DFT results

| formula | space group | system | method | harmonic average of the effective mass of holes over crystal directions [m₀] |
|---|---|---|---|---|
| ScGaAlN3 | I4mm, No. 107 | shear strain of +1.5% between the [110] and [001] directions | LDA | 0.315 |